{"compound": "non-crystalline In–Ga–Zn oxide with [In]:[Ga]:[Zn] = 2:3:1", "system": "Zn atom (bonded to 5 O; 3.81 Å from the defect) at interstitial H (charge -1; as H on metal; nearest metals Zn at 1.6 Å, Zn at 1.8 Å, In at 2.6 Å, Ga at 3.1 Å and Ga at 3.4 Å)", "method": "LAK on r2SCAN geometries", "remark": "such values missed their lab check; a learned potential made the glass; usually not the lowest form at this charge; includes a lasting rearrangement of the glass", "⁶⁷Zn C_Q [MHz]": -16.1}
{"compound": "amorphous Ga-Zn oxide (Ga:Zn = 1:5)", "system": "Zn atom (bonded to 4 O at 1.94 to 2.11 Å), defect-free, quenched sample 6", "method": "HSE06 on r2SCAN geometries", "remark": "such values missed their lab check; a learned potential made the glass", "⁶⁷Zn C_Q [MHz]": -19.2}
{"compound": "amorphous In-Ga-Zn oxide (In:Ga:Zn = 1:3:6)", "system": "Zn atom (bonded to 4 O at 1.92 to 2.07 Å), defect-free, quenched sample 7", "method": "r²SCAN", "remark": "such values missed their lab check; a learned potential made the glass", "⁶⁷Zn C_Q [MHz]": 24.9, "electric-field-gradient (EFG) asymmetry η": 0.38}
{"compound": "non-crystalline In–Ga–Zn oxide with [In]:[Ga]:[Zn] = 3:2:1", "system": "Zn atom (bonded to 4 O; 2.91 Å from the defect) at interstitial H (charge +1; as a hydroxyl; nearest metals Ga at 2.4 Å, Zn at 2.5 Å, Ga at 2.8 Å, Zn at 2.9 Å and Ga at 3.1 Å)", "method": "r²SCAN", "remark": "such values missed their lab check; a learned potential made the glass", "⁶⁷Zn C_Q [MHz]": -21.9, "electric-field-gradient (EFG) asymmetry η": 0.38}
{"compound": "non-crystalline In–Ga–Zn oxide with [In]:[Ga]:[Zn] = 2:1:2", "system": "Zn atom (bonded to 4 O; 3.50 Å from the defect) at an O vacancy holding one H (charge -1; as H on metal; the missing O was bonded to 1 In, 1 Ga and 1 Zn; nearest metals Ga at 1.5 Å, Zn at 1.9 Å, In at 2.0 Å, Zn at 3.4 Å and Zn at 3.7 Å)", "method": "r²SCAN", "remark": "such values missed their lab check; a learned potential made the glass; it may ionize in a larger cell; metals trap two of the electrons, and in HSE06 such forms are almost never as stable as charge +1", "⁶⁷Zn C_Q [MHz]": -16.1, "electric-field-gradient (EFG) asymmetry η": 0.58}
{"compound": "amorphous In-Ga-Zn oxide (In:Ga:Zn = 1:3:2)", "system": "Zn atom (bonded to 4 O; 3.65 Å from the defect) at an O vacancy (charge +2; the missing O was bonded to 3 Ga; nearest metals Ga at 1.9 Å, Ga at 2.1 Å, Ga at 2.4 Å, Ga at 3.3 Å and Ga at 3.3 Å)", "method": "HSE06 on r2SCAN geometries", "remark": "such values missed their lab check; a learned potential made the glass; includes a lasting rearrangement of the glass", "⁶⁷Zn C_Q [MHz]": 20.0}
{"compound": "amorphous In-Zn oxide (In:Zn = 2:1)", "system": "Zn atom (bonded to 4 O; 3.54 Å from the defect) at two interstitial H from a split H2 (charge 0; as one H on metal and a hydroxyl; the metals nearest to either H are Zn at 1.8 Å, In at 2.0 Å, Zn at 2.5 Å, In at 2.6 Å and In at 2.6 Å)", "method": "r²SCAN", "remark": "such values missed their lab check; a learned potential made the glass", "⁶⁷Zn C_Q [MHz]": 17.3, "electric-field-gradient (EFG) asymmetry η": 0.86}
{"compound": "non-crystalline In–Ga–Zn oxide with [In]:[Ga]:[Zn] = 1:1:4", "system": "Zn atom (bonded to 4 O at 1.92 to 2.17 Å), pristine, quenched model 5", "method": "HSE06 on r2SCAN geometries", "remark": "such values missed their lab check; a learned potential made the glass", "⁶⁷Zn C_Q [MHz]": 32.6}